DFT results

r2SCAN+rVV10 run on FeSi4P4 (space group P1) finished: magnetic moment = 0.00 μB/atom
r2SCAN+U run on CaMg30VO32 (space group P4/mmm) finished: MFP above which phonons contribute half of κL at 300 K from the Boltzmann transport equation with r²SCAN+U = 169.1 nm, r2SCAN+U BTE 4ph share of heat-carrying phonon scattering at T = 300 K = 3.4 %
r2SCAN run on InTa7O19 (space group P-6c2) finished: high-frequency dielectric constant ε∞ (r2SCAN) = 5.20
r2SCAN+rVV10 run on Bi6TaO12 (space group R-3) finished: optical transmission window width above the lowest-energy plasmon = 0.00 eV, width of the energy window where the principal components of Re ε differ in sign = 0.24 eV, C*ab = 4, CIELAB lightness = 48, a* value = -2, b* = -4
anisotropic Eliashberg theory in PBEsol run on Y2AlS (space group Cmcm) finished: Tc obtained by solving the anisotropic Eliashberg equations = 0.5 K
r2SCAN+rVV10 run on (101)-oriented HfBeBi surface (space group P4/nmm) (remark: perhaps lowered by a distortion) finished: surface energy = 0.35 J/m2
r2SCAN+U run on Li2Co(CO3)2 (space group Fdd2) finished: compression modulus = 52 GPa
Boltzmann equation in r2SCAN+U run on ZrVO3 (space group R3c) (remark: without scattering by spins) finished: r2SCAN+U Boltzmann-transport phonon thermal conductivity anisotropy factor (highest/lowest direction) at T = 300 K = 1.33, κ_lat along the lowest-conductivity axis (T = 300 K, BTE, r²SCAN+U) = 14.76 W/(m K), κl,avg at T = 300 K from r²SCAN+U = 16.4 W/(m K)
r2SCAN+U run on Mg8Mn3O11 (space group R-3m) finished: MFP above which phonons contribute half of κL at 300 K from the Boltzmann transport equation with r²SCAN+U = 10.4 nm, r2SCAN+U BTE 4ph share of heat-carrying phonon scattering at T = 300 K = 9.4 %, relative increase in r²SCAN+U κph at T = 300 K with isotope scattering switched off = 3.9 %
HSE06 run on SnN2 (space group Pa-3) finished: computed minimum direct band gap = 2.61 eV
r2SCAN run on ThNiAl (space group P-62m) finished: shear modulus = 50 GPa, Young's modulus = 130 GPa
r2SCAN run on Sr3Ga (space group P63/m) finished: volume = 40.2 A^3/atom